Within r2SCAN+rVV10, a 3-layer stack of MoS2 in AbA BaB AbA stacking (sites lettered from the bottom, anions in capitals) (remark: not checked against measurements) is found to have a share of the conduction band minimum on layer 2 from the bottom of 100 % and a share of the conduction band minimum on layer 3 from the bottom of 0.00 %. the reaction CCCCC* → CCCC* + C* on Al-terminated γ-TiAl(110) was studied in optB88-vdW//rev-vdW-DF2 (remark: not checked against measurements), where its reaction energy (each species adsorbed separately) equals 0.32 eV. the gas-phase dissociation Ti(NCO)(OMe)3 → Ti(NCO)(OMe)2 + OCH3 was studied in r2SCAN-D4//ωB97X-D3(BJ) (remark: not checked against measurements), where its bond dissociation energy at 0 K equals 4.12 eV. the aqueous half-reaction [CeF3(H2O)5]⁺ + e⁻ ⇌ [CeF3(H2O)3] + 2 H2O was studied in PBE0-D3(BJ)/SMD//B3LYP-D4 with 12 explicit outer waters (remark: the method's mean absolute error on like measurements is 0.19 V), where its standard reduction potential vs SHE equals 1.35 V.